Calculated properties

[VOCl(OH)$_2$(H$_2$O)]⁻(aq), trigonal bipyramidal, doublet / ωB97M-V/SMD//B3LYP-D4 with 12 explicit outer waters / summed IAO partial charge of the outer waters: -0.25 e
aqueous [Cu(C2H2O2S)(H2O)2]⁻, T-shaped, singlet, ligand bound by 1 thiol S; ligand, in any protonation state: thioglycolate / ωB97M-V/SMD//B3LYP-D4 with 12 explicit outer waters / summed IAO partial charge of the outer waters: -0.33 e
[Ga(C$_3$H$_3$NS)(H$_2$O)$_5$]³⁺ in aqueous solution, octahedral, singlet, ligand bound by 1 ring N; ligand, in any protonation state: thiazole / ωB97M-V/SMD//B3LYP-D4 with 12 explicit outer waters / summed IAO partial charge of the outer waters: 0.93 e
aqueous [In(NCS)(H2O)5]²⁺, octahedral, singlet, ligand bound by 1 N; ligand, in any protonation state: thiocyanate / ωB97M-V/SMD//B3LYP-D4 with 12 explicit outer waters / summed IAO partial charge of the outer waters: 0.76 e
aqueous [WO$_2$(HPO$_4$)(OH)$_2$(H$_2$O)]²⁻ ion, octahedral, singlet, ligand bound by 1 phosphoryl O, protonated at phosphoryl O; ligand, in any protonation state: phosphate / ωB97M-V/SMD//B3LYP-D4 with 12 explicit outer waters / summed IAO partial charge of the outer waters: -0.38 e
[Cu(C$_7$H$_3$NO$_4$)(H$_2$O)$_2$]⁻(aq), tetrahedral, singlet, ligand bound by 1 carboxyl O and 1 ring N; ligand, in any protonation state: dipicolinate / ωB97M-V/SMD//B3LYP-D4 with 12 explicit outer waters / summed IAO partial charge of the outer waters: -0.29 e
[MoO$_2$F$_3$(OH)]³⁻(aq), doublet state, octahedral geometry / ωB97M-V/SMD//B3LYP-D4 with 12 explicit outer waters / summed IAO partial charge of the outer waters: -0.84 e
[Bi(H$_3$SiO$_4$)(H$_2$O)$_7$]²⁺ in aqueous solution, dodecahedral, singlet, ligand bound by 1 O, protonated at O ×3; ligand, in any protonation state: silicate / ωB97M-V/SMD//B3LYP-D4 with 12 explicit outer waters / summed IAO partial charge of the outer waters: 0.50 e
[Co(CH$_2$N$_5$)(H$_2$O)$_5$]²⁺ in aqueous solution, octahedral, quintet, ligand bound by 1 ring N; ligand, in any protonation state: 5-aminotetrazolate / ωB97M-V/SMD//B3LYP-D4 with 12 explicit outer waters (remark: a ligand is largely a radical, so the oxidation state is only formal) / summed IAO partial charge of the outer waters: 0.54 e
[Fe(C$_6$H$_4$O$_2$)(OH)(H$_2$O)$_3$] in water, octahedral, sextet, ligand bound by 2 phenolic O; ligand, in any protonation state: catecholate / ωB97M-V/SMD//B3LYP-D4 with 12 explicit outer waters / summed IAO partial charge of the outer waters: -0.04 e
aqueous [MoO(HO2)(O2)2(H2O)]⁻, roughly pentagonal bipyramidal, singlet, ligand bound by 5 O, protonated at O; ligand, in any protonation state: peroxide / ωB97M-V/SMD//B3LYP-D4 with 12 explicit outer waters / summed IAO partial charge of the outer waters: -0.14 e
aqueous [Cr(OH)2(H2O)3], square pyramidal, quintet / ωB97M-V/SMD//B3LYP-D4 with 12 explicit outer waters / summed IAO partial charge of the outer waters: -0.14 e
[Hf(C$_2$H$_4$NO$_2$)(OH)$_3$(H$_2$O)$_2$] in water, pentagonal bipyramidal, singlet, ligand bound by 1 O on N and 1 carbonyl O, protonated at amide N; ligand, in any protonation state: acetohydroxamate / ωB97M-V/SMD//B3LYP-D4 with 12 explicit outer waters / summed IAO partial charge of the outer waters: -0.24 e
aqueous [Hf(HO$_2$)$_2$(O$_2$)(OH)$_2$]²⁻ ion, pentagonal bipyramidal, singlet, ligand bound by 4 O and 1 OH, protonated at O and coordinated O; ligand, in any protonation state: peroxide / ωB97M-V/SMD//B3LYP-D4 with 12 explicit outer waters / summed IAO partial charge of the outer waters: -0.66 e
aqueous [Cr(NH3)3(H2O)3]³⁺, octahedral, quartet / ωB97M-V/SMD//B3LYP-D4 with 12 explicit outer waters / summed IAO partial charge of the outer waters: 0.61 e
monocation [Mg(NO$_3$)(H$_2$O)$_5$]⁺ in water solution, octahedral, singlet, ligand bound by 1 O; ligand, in any protonation state: nitrate / ωB97M-V/SMD//B3LYP-D4 with 12 explicit outer waters / summed IAO partial charge of the outer waters: 0.39 e